Computed values

Calculations on an O atom (neighbours Ga at 1.86 Å (which has 5 O), Ga at 1.90 Å (5 O), In at 2.09 Å (5 O)) in amorphous In-Ga-O with In:Ga = 1:2 (melt-quench model no. 8, without defects) with HSE06 ΔSCF on r2SCAN geometries (remark: not checked against measurements; a learned potential made the glass) yield a ΔEB(O 1s) with respect to the pristine-film O average of -0.50 eV.

With PBEsol ΔSCF on r2SCAN+rVV10 geometries, we obtain for a C atom (in C12H30N4W; bonded to 3 H and N; C-N 1.47 Å; one of 3 alike) of reacted W(NtBu)2(NMe2)2 (turned into C12H31N4OW (with OH from the slab, on Hf and O)) on monoclinic HfO2(-111) hydroxylated to 2.3 bridged and 2.3 terminal OH groups/nm² (surface coverage 0.57 nm⁻²) (remark: its lab check passed, but had no case like this; other products may be lower) a C 1s core-level binding energy (CLBE, from the surface's pre-adsorption vacuum level, aligned to one measured peak) of 290.11 eV.

With r²SCAN, we obtain for an O atom (bonded to 2 In and 1 Ga; 2.80 Å from the defect) at an O vacancy (charge 0; the missing O was bonded to 2 In and 2 Ga; nearest metals Ga at 1.6 Å, In at 2.1 Å, Ga at 2.2 Å, In at 2.4 Å and Ga at 3.4 Å) in amorphous In-Ga-O with In:Ga = 2:1 (remark: not checked against measurements; a learned potential made the glass; the structure isn't a minimum in HSE06; with the core hole its sign may differ) an initial-state O 1s core-level binding energy shift relative to the O average in the defect-free film of -0.39 eV and an O 1s binding energy shift in the initial-state approximation, relative to the same atom without the defect of 0.21 eV.

With transition-state theory on HSE06//r2SCAN+rVV10 with r2SCAN+rVV10's prefactor, we obtain for Pt₁ on 3% biaxially strained (tensile) monolayer WSe2 (remark: the same calculation in r2SCAN+rVV10 missed its lab check on barriers) a single-path hopping rate in the most favorable direction at 25 °C of 1.7 s⁻¹, a single-path hopping rate in the most favorable direction at 100 °C of 520 s⁻¹, a single-path hopping rate in the most favorable direction at 250 °C of 370000 s⁻¹ and a single-path hopping rate in the most favorable direction at 400 °C of 1.4e+07 s⁻¹.

With r²SCAN, we obtain for substitutional B at the Σ5 (310)[001] symmetric tilt grain boundary in diamond-structure Si (substituting on the most compressed Si site, charge 0, one solute atom per 0.94 nm²) (remark: not checked against measurements; a carrier is delocalized, so it depends on the cell's size) an impurity segregation energy with respect to the substitutional position in bulk Si (negative = attractive) of -0.12 eV.

With RPBE+D4, we obtain for W substituting for Al at the coincidence interface of Al3Sc(111) with two sheets of graphene (area per solute 0.87 nm², commensurate at 3:16 surface cells, twist angle of 30°, in-plane strains of 1.8% and 1.8% in the graphene) (remark: the same calculation in r2SCAN missed its lab check; an idealized interface, with no sites tried inside the graphene) a change in Griffith work of interfacial separation per solute atom (Rice-Wang, negative if embrittling), solute on the Al3Sc fracture surface of 0.01 eV.

Calculations on the B_C-Al_C complex in cubic diamond (carbon) (charge +1, nearly C3v symmetry, atom: the defect's B, with 3 C and 1 Al as neighbours) with r²SCAN yield an Einstein wavenumber ν̃_E in the stiffest direction with the remaining atoms held fixed of 1022 cm⁻¹, an Einstein-oscillator wavenumber ν̃_E for one atom vibrating along its second-stiffest axis in an otherwise rigid lattice of 1011 cm⁻¹ and an Einstein wavenumber along the softest principal axis (all other atoms fixed) of 881 cm⁻¹.

Calculations on an In atom (bonded to 4 O; 2.97 Å from the defect) at an O vacancy (charge +2; the missing O was bonded to 3 In; nearest metals In at 1.9 Å, In at 2.1 Å, In at 3.0 Å, In at 3.6 Å and In at 3.7 Å) in amorphous In-Zn-O with In:Zn = 5:1 with HSE06 on r2SCAN geometries (remark: such values missed their lab check, which had only other elements; a learned potential made the glass; includes a lasting rearrangement of the glass) yield an indium-115 quadrupolar coupling C_Q of -194 MHz.

Calculations on an Al atom (bonded to 4 O at 1.76 to 1.86 Å and 1 F at 1.91 Å; bonded to the added F; 0.2 Å into the amorphous InGaZnO4 from the interface) at an O vacancy with added F (charge +1; 0.7 Å into the amorphous Al2O3 from the interface) in a stack of amorphous Al2O3 on an amorphous InGaZnO4 substrate with r2SCAN ΔSCF on HSE06 geometries (remark: atoms' shifts narrowly missed their lab check; one small model of the interface; includes a wider rearrangement of the stack; the frozen core made Al's shifts 12% off in test molecules) yield an Al 2p chemical shift relative to the same atom in the absence of the defect of 0.60 eV.

Calculations on a Ga atom (with a share of the trapped electrons; neighbours O at 1.88, 1.93 and 1.96 Å; nearest metal Zn at 2.65 Å; 1.74 Å from the defect) at an O vacancy holding one H (charge -1; as H on metal; the missing O was bonded to 1 In, 1 Ga and 1 Zn; nearest metals Zn at 1.7 Å, Ga at 1.7 Å, In at 2.3 Å, In at 2.8 Å and Zn at 3.2 Å) in a-InGaZnO (In:Ga:Zn = 2:1:3) with r2SCAN ΔSCF (remark: not checked against measurements; a learned potential made the glass; it may ionize in a larger cell; metals trap two of the electrons, and in HSE06 such forms are almost never as stable as charge +1; without the cell's charged background, about 0.2 eV higher per unit of positive charge) yield a ΔEB(Ga 2p) with respect to the pristine-film Ga average of -0.87 eV.

With r²SCAN, we obtain for an O atom (bonded to 2 In and 1 Zn; to 3 In and 1 Zn without the defect; 3.18 Å from the defect) at interstitial H (charge -1; as a hydroxyl; nearest metals Zn at 2.4 Å, Zn at 2.5 Å, In at 2.9 Å, Zn at 3.0 Å and In at 3.1 Å) in amorphous In-Zn-O with In:Zn = 1:2 (remark: such values missed their lab check; a learned potential made the glass; it may ionize in a larger cell; metals trap two of the electrons, and in HSE06 such forms are almost never as stable as charge +1; includes a lasting rearrangement of the glass) a ¹⁷O quadrupole coupling constant (C_Q) of 2.60 MHz and an EFG tensor asymmetry of 0.55.

Calculations on substitutional carbon (C_O) with additional hydrogen near the a-SiO2/a-InGaZnO4 heterointerface (1.7 Å deep in a-InGaZnO4, measured from interface 1) with HSE06 (remark: one site in one model; one charge is only metastable; the passivant doesn't stay bonded at the defect; includes a wider rearrangement of the stack; an unsure charge correction; this method missed its lab check) yield a trap energy ET − EV for the +5/+4 transition, with respect to the a-InGaZnO4 valence band of 4.46 eV.

With LC-ωPBE-D3(BJ)/SMD//B3LYP-D4, we obtain for F⁻-mediated splitting of InF2(H2O)-NHIn(OH)2(H2O) (InN model cluster) at its In–N bond under aqueous conditions (1 M etchant, 3 more waters treated explicitly, bond from the metal to the incoming group forms first) (remark: this method missed its lab check; the metal has fewer neighbors than in many solids, so may react far more easily than its film; the metal may hold too few waters; ωB97M-V's barriers on metals are below measured ones; forms with a further bridge, which can be much lower, were left out) a Gibbs energy of activation at 25 °C taken as the largest increase from the reactants or any preceding minimum of 79.6 kJ/mol and a log10 of the reaction rate per bond in 1/s from the Eyring equation at 25 °C with 1 M etchant of -1.1.

With r²SCAN, we obtain for bcc W Σ5 (210)[001] symmetrical tilt grain boundary with Cu impurity (segregation site: most open W, boundary area per solute atom = 0.90 nm²) (remark: this method missed its lab check) an impurity segregation energy with respect to the substitutional position in bulk W (negative = attractive) of -0.39 eV.

With ωB97X-D3(BJ), we obtain for the first-order saddle point on the gas-phase ligand-exchange pathway from SiH3N(CH3)2 + SiCl(CH3)3 to SiH2ClN(CH3)2 + SiH(CH3)3 (singlet PES) a Si···H separation in the nascent bond of 1.65 angstrom and a Si–H Mayer bond order (forming bond) of 0.43.

With PBEsol on r2SCAN geometries, we obtain for interstitial Zn in amorphous W4N (starting positions at the largest voids, after relaxation, mean over sites) (remark: the same calculation in r2SCAN missed its lab check; a learned potential made the glass; single hops understate the barrier to diffusion) a migration barrier of the lowest-energy single hop, relative to its starting site of 1.94 eV and a solution energy at the saddle point of the lowest-barrier hop, relative to bulk Zn of 2.72 eV.

Calculations on the etch step *GaCl2 + HCl(g) → *GaCl2-Cl + H (on 1 As), where Cl is shared with Ga (HCl splitting its H-Cl bond; once the site has reacted with 2 HCl) on bare (110) surface of In0.5Ga0.5As (periodic slab with a lateral area of 1.46 nm²) with r2SCAN+rVV10 (remark: the alloy is an ordered stand-in; the molecule first splits at other atoms; the reference surface relaxed to a lower form; the saddle covers only a later part of the step; the site starts with other ligands than the equation's; charges from the smooth valence density) yield a Bader effective charge of the reacting Ga atom at the reaction's saddle point of 1.06 e, a Bader effective charge of the reacting As atom at the reaction's saddle point of -0.26 e, a Bader effective charge of the reacting Cl atom at the reaction's saddle point of -0.65 e and a Bader effective charge of the reacting H atom at the reaction's saddle point of -0.19 e.

Calculations on titanium occupying one tungsten site in a single layer of 2H-WS2 in vacuum with both in-plane lattice constants reduced by 2% with r2SCAN+rVV10 (remark: a lower bound, as the guest's own compounds aren't counted; not checked against measurements) yield an E_form (neutral, W-rich, hcp Ti reservoir) of -0.22 eV and an E_form (neutral, S-rich, hcp Ti reservoir) of -2.73 eV.

Calculations on antipolar o-HfO2 (Pbca) with 6.25% of cation sites occupied by Mg and 12.5% by Ta (0 GPa, Hf26Ta4Mg2O64 quasirandom supercell, single configuration) with LDA (remark: not checked against measurements) yield a shortest cell edge in the pseudocubic setting of 4.927 angstrom, an intermediate pseudocubic lattice constant of 4.984 angstrom and a longest edge of the pseudocubic cell of 5.156 angstrom.

With r²SCAN, we obtain for an O atom (of a hydroxyl; neighbours In at 2.17 Å (which has 5 O), In at 2.33 Å (6 O), In at 2.43 Å (5 O); H at 0.995 Å; 1.0 Å from the defect) at interstitial H (charge -1; as a hydroxyl; nearest metals In at 2.5 Å, In at 2.6 Å, In at 2.8 Å, In at 2.8 Å and In at 3.0 Å) in amorphous-phase In2O3 (remark: such values missed their lab check; a learned potential made the glass; it may ionize in a larger cell; metals trap two of the electrons, and in HSE06 such forms are almost never as stable as charge +1; includes a lasting rearrangement of the glass) a ¹⁷O quadrupole coupling constant (C_Q) of -3.76 MHz and an EFG tensor asymmetry of 0.72.

Calculations on the Rh_In defect in ZnInGaO4 (indium gallium zinc oxide) (space group R3m) (ordered cell, neutral defect) with HSE06 yield a Rh-O bond length (6 nearest O atoms) of 2.08 angstrom and a spring constant along the Rh–O axis for each of the 6 nearest O atoms of 5.9 eV/Å².

Calculations on the H_F defect in beta-yttrium fluoride (8d site, nearest neighbors 3 Y + 8 F, mean bond length 2.55 Å, Δμ = 0 relative to the pure elements) with r2SCAN with HSE06 band edges (remark: not checked against measurements) yield a formation energy with the Fermi level at midgap of 5.27 eV and a favoured charge state with the Fermi energy at the middle of the band gap of 0.00 e.

Calculations on silicon as a solute on the (111) face of Rh (rhodium) (space group Fm-3m) (unreconstructed stepped (332) slab, type-B close-packed step edge with a triangular microfacet, terraces 12.3 Å across, 8.0 Å of step per Si atom) with RPBE on rescaled PBEsol geometries (remark: the same calculation in r2SCAN+rVV10 missed its lab check) yield a step binding energy (most stable step site vs. most stable terrace site, positive if the step is favored) of 0.35 eV, a step energy change Δβ per unit length (Si moved from terrace to step) of -43 meV/Å, a log₁₀ of the step/terrace Boltzmann population ratio per site at 25 °C (lowest-energy site of each, dilute limit) of 5.9, a log₁₀ of the step/terrace Boltzmann population ratio per site at 200 °C (lowest-energy site of each, dilute limit) of 3.7 and a log₁₀ of the step/terrace Boltzmann population ratio per site at 400 °C (lowest-energy site of each, dilute limit) of 2.6.

With PBEsol, we obtain for a 2D Al2Te3 monolayer of the α-In2Se3 structure type (octahedral cations and centred inner anion in AbCaB order, at the ferroelectric lattice) (remark: not checked against measurements; the gap closes away from the polar form, so it's sensitive to the k-mesh) an energy relative to the polar phase of 156.96 meV per 5-atom cell.

With HSE06 + transition-state theory with r2SCAN prefactors, we obtain for fluorine incorporated in place of oxygen in an amorphous oxide of In, Ga and Zn in the atomic ratio 1:3:6 (average over sites) (remark: a learned potential made the glass; not checked against measurements; a lower hop is often missed; one hop doesn't show how mobile it is) a log10 of the lowest-barrier hop rate per second, charge +1, F moving to another site, at 100 °C of -5.6, a log10 of the lowest-barrier hop rate per second, charge +1, F moving to another site, at 250 °C of -0.3 and a log10 of the lowest-barrier hop rate per second, charge +1, F moving to another site, at 400 °C of 2.6.

With rev-vdW-DF2, we obtain for a layer of atomic H on the N-terminated ε-TaN(10-11) surface (9.5 × 10¹⁴ H atoms/cm²) (remark: this method missed its lab check on pure metals) an E_ads per H atom (reference ½ H2 gas, exothermic < 0) of -0.70 eV.

With DD-PBE0 on HSE06 geometries, we obtain for the Y_Al-O_N complex in wurtzite aluminum nitride (charge 0, spin 1/2, about C1 symmetry, nucleus: Al with 4 N at 1.87 to 1.90 Å, 3.09 Å from the atom with the most spin) (remark: this charge is never the stable one) a ²⁷Al nuclear quadrupole coupling constant (NQCC) of 1.99 MHz and an atomic spin population (Voronoi partitioning) of 0.011 electrons.

With DD-PBE0 on HSE06 geometries, we obtain for the Ag_i defect in α-alumina (charge +2, spin 1/2, about Ci symmetry, nucleus: Ag with 6 O at 2.07 to 2.18 Å and 2 Al at 2.30 Å, part of the defect and with the most spin) (remark: transition-metal guests' couplings missed their lab check; the orbital term is left out, and may be large) a (A∥ − A_iso)/2 for ¹⁰⁷Ag of 33.8 MHz.

With r²SCAN, we obtain for a Ga atom (with a share of the trapped electrons; neighbours O at 1.87, 1.89 and 1.91 Å; nearest metal Ga at 2.42 Å; 1.74 Å from the defect) at an O vacancy holding one H (charge -1; as H on metal; the missing O was bonded to 3 Ga; nearest metals Ga at 1.5 Å, Ga at 1.7 Å, Ga at 2.1 Å, Zn at 3.6 Å and Ga at 3.6 Å) in amorphous Ga-Zn oxide (Ga:Zn = 2:1) (remark: not checked against measurements; a learned potential made the glass; metals trap two of the electrons; without the cell's charged background, about 0.2 eV higher per unit of positive charge; with the core hole its sign may differ) an initial-state Ga 1s core-level binding energy shift relative to the Ga average in the defect-free film of -0.34 eV and a Ga 1s binding energy shift in the initial-state approximation, relative to the same atom without the defect of -0.40 eV.

With PBEsol ΔSCF on r2SCAN+rVV10 geometries, we obtain for a Cl atom (bonded to Ir of the surface) of reacted MoCl5 (split into Cl4Mo (on Ir and O) and Cl (on Ir)) on (111) surface of iridium with 25% of its fcc hollows occupied by oxygen in a 2×2 superstructure (surface coverage 0.98 nm⁻²) (remark: its lab check passed, but had no case like this; other products may be lower) a Cl 2p3/2 BE (vs. EF, one-point calibration to experiment) of 197.00 eV.

With r2SCAN+rVV10, we obtain for a C atom (bonded to 3 H and Si; one of 3 alike) of intact adsorbed SiMe3(NMe2) on a-Ta2O5 (4.7 OH/nm²) (surface coverage 0.79 nm⁻²) (remark: one small patch, and a learned potential made the glass; the surface is metastable, as it has a lower form; at best metastable, as a reacted form is lower) a C–H bond length of 1.09 angstrom, a C–Si bond length of 1.86 angstrom and a height along the surface normal, measured from the adsorbate-free slab's topmost heavy atom of 0.4 angstrom.

With rev-vdW-DF2, we obtain for COOH on the DMBD-covered Ru(0001) surface (1.3 DMBD nm⁻²) (1.59 nm² cell, dmbd: 2,3-dimethylbutadiene) (remark: this method missed its lab check on clean surfaces) a formation energy E_f with respect to gaseous H2O, CH4 and H2 of 0.79 eV.